Calculated properties

G0W0@ωB97X-D3(BJ)//ωB97X-D3(BJ) gives gaseous MoO2(NH2) (name: amidodioxomolybdenum) (remark: not checked against measurements) a binding energy of occupied level 7 (counted from the highest, with levels of like energy grouped) of 13.4 eV, a binding energy of occupied level 8 (counted from the highest, with levels of like energy grouped) of 13.7 eV, a binding energy of occupied level 9 (counted from the highest, with levels of like energy grouped) of 14.0 eV, a binding energy of occupied level 10 (counted from the highest, with levels of like energy grouped) of 15.5 eV, a binding energy of occupied level 11 (counted from the highest, with levels of like energy grouped) of 17.7 eV and a binding energy of occupied level 12 (counted from the highest, with levels of like energy grouped) of 27.2 eV.

r²SCAN+rVV10 predicts that the band of the antisymmetric Si-C stretch of C bonded to four Si (mixed with the Si-Cl stretch of Cl bonded to Si; the lower in wavenumber of 2 such; one mode per cell) at the reacting site after the step SiH2Cl2(g) → SiH2Cl* + Cl* (at the two atoms of one dimer (bare Si and bare C)) on Si(001)-(2×1) slab with the remaining surface sites passivated by hydrogen (2.4 nm² per periodic cell) (remark: the product may have lower forms) has a mean length of the stretching bonds of 1.989 Å, a Cartesian force constant between the bond's two atoms (along the bond) of 5.8 eV/Å² and a share of the named motion in the band of 57 %.

transition-state theory on rev-vdW-DF2//r²SCAN+rVV10 gives the ligand transfer F* + SiI4 → I* + SiFI3, which hands I to a top Li atom (originally bonded to 5 F) on LiF surface with (100) orientation (1.18 nm² slab cell) (remark: r2SCAN+rVV10 missed its lab check on barriers; the products lie above the transition state) a log10 of the rate of crossing the barrier in s⁻¹ (from the gas at 1 Torr, per free site, 150 °C) of -8.5, a log10 of the rate of crossing the barrier in s⁻¹ (from the gas at 1 Torr, per free site, 250 °C) of -6.9, a log10 of the rate of crossing the barrier in s⁻¹ (from the gas at 1 Torr, per free site, 350 °C) of -5.7, a log10 of the rate constant of crossing the barrier in s⁻¹ (from the adsorbed state, 150 °C) of 0.1, a log10 of the rate constant of crossing the barrier in s⁻¹ (from the adsorbed state, 250 °C) of 2.5 and a log10 of the rate constant of crossing the barrier in s⁻¹ (from the adsorbed state, 350 °C) of 4.1.

HSE06 (partly with r²SCAN force constants) + T-matrix and Boltzmann transport gives a $\mathrm{B_{i}}$ center in zinc blende GaAs (N$_{defect}$ = 1e20 cm^-3, charge state -1, free-carrier scattering omitted) (remark: the same calculation in r2SCAN missed its lab check on dopants that give free carriers; the defect's scattering is probably a little low; from a small supercell, whose images affect the defect strongly) a mean phonon-defect scattering rate (0.5 THz) of 0.23 ns⁻¹, a mean phonon-defect scattering rate (1 THz) of 6.2 ns⁻¹, a mean phonon-defect scattering rate (1.5 THz) of 75 ns⁻¹, a mean phonon-defect scattering rate (2 THz) of 110 ns⁻¹, a mean phonon-defect scattering rate (3 THz) of 120 ns⁻¹ and a mean phonon-defect scattering rate (4 THz) of 88 ns⁻¹.

LAK on r²SCAN geometries gives an In atom (bonded to 5 O at 2.12 to 2.22 Å) in indium gallium oxide (amorphous, 1 In per 1 Ga) (quenched, defect-free, sample ID 5) (remark: such values missed their lab check, which had only other elements; a learned potential made the glass) a quadrupole coupling C_Q of ¹¹⁵In of 200 MHz.

G0W0@ωB97X-D3(BJ)//ωB97X-D3(BJ) predicts that gaseous TiCl(NMe2) (name: chloro(dimethylamido)titanium) (remark: not checked against measurements) has a binding energy of occupied level 1 (counted from the highest, with levels of like energy grouped) of 6.9 eV, a binding energy of occupied level 2 (counted from the highest, with levels of like energy grouped) of 7.8 eV, a binding energy of occupied level 3 (counted from the highest, with levels of like energy grouped) of 8.9 eV, a binding energy of occupied level 4 (counted from the highest, with levels of like energy grouped) of 10.9 eV, a binding energy of occupied level 5 (counted from the highest, with levels of like energy grouped) of 11.4 eV and a binding energy of occupied level 6 (counted from the highest, with levels of like energy grouped) of 11.9 eV.

HISS predicts that the $\mathrm{H_{i}}$–$\mathrm{Si_{N}}$ pair in beta-Si$_3$N$_4$ [P6$_3$/m] (3-fold Si-coordinated N site, mean distance 1.74 Å, total magnetic moment 0 μB for q = 0 and 1 μB for q = -1) (remark: one charge is never the lowest (negative U); one vibration describes it poorly; such values missed their lab check) has a Huang Rhys factor (charge 0, from the geometry of charge -1) of 38, an effective phonon energy (charge 0, along the 0/-1 configuration coordinate) of 45 meV, a Huang Rhys factor (charge -1, from the geometry of charge 0) of 21, an effective phonon energy (charge -1, along the 0/-1 configuration coordinate) of 44 meV and an emission width at 0 K (hole capture at charge -1) of 0.63 eV.

r²SCAN on r²SCAN+rVV10 geometries predicts that a surface As atom (bonded to 3 In, and to Zn of the adsorbate; 0.3 Å below the adsorbate-free surface's top heavy atom) beside the adsorbed product of the step ZnEt2 → ZnEt* + Et* on clean InAs(110) (adsorption density 0.64 nm⁻²) (remark: the product may have lower forms) has a Bader charge of As (ground state) of -0.80 e and a Bader charge of As (with the core hole, counting its charge) of -0.81 e.

HSE06 ΔSCF on r²SCAN+rVV10 geometries gives a Si atom (in H2ISi; bonded to 2 H and I, and to O of the surface) of reacted SiH2I2 (split into H2ISi (on O) and I (on In)) on In$_2$O$_3$(111) (bixbyite, clean surface) (adsorption density 0.56 nm⁻²) (remark: not checked against measurements; other products may be lower) a core-level Si 2p3/2 binding-energy shift (relative to Si bonded to 2 H and 2 I in gaseous SiH2I2) of -0.57 eV.

PBEsol on HSE06 geometries gives a $\mathrm{Tc_{Al}}$ center in corundum (Al$_2$O$_3$) (charge +3, spin 1/2, about C1 symmetry, nucleus: Al with 6 O at 1.81 to 2.08 Å, 3.61 Å from the atom with the most spin) (remark: the isotropic part lacks core polarization) an isotropic ²⁷Al hyperfine coupling a of 8.67 MHz and an axial ²⁷Al hyperfine coupling b (A∥ = a + 2b) of 1.40 MHz.

TASK on r²SCAN geometries predicts that β-Ga$_2$O$_3$:V (C2/m, [V] = 6.3×10²⁰ cm⁻³, on 1.67% of Ga sites) (uncharged dopants in a regular array, each next to 6 oxygen atoms, r2SCAN lattice as before doping, SOC ignored) (remark: not checked against measurements) has a mean energy of the lowest minority-spin V d level in the conduction band (above the valence band edge) of 5.55 eV, a bottom of the lowest minority-spin V d level in the conduction band (above the valence band edge) of 5.52 eV, a top of the lowest minority-spin V d level in the conduction band (above the valence band edge) of 5.65 eV, a filling of the lowest minority-spin V d level in the conduction band of 0.0 % and a share on V of the lowest minority-spin V d level in the conduction band of 84 %.

r²SCAN gives $\mathrm{Pd_{i}}$ migration in WSi$_2$ [I4/mmm] a magnetic moment of Pd (at the transition state) of 0 μB, a relaxation volume (at the transition state) of 28.2 Å³, a shortest Pd-Si distance (at the transition state) of 2.13 Å and a shortest Pd-W distance (at the transition state) of 2.48 Å.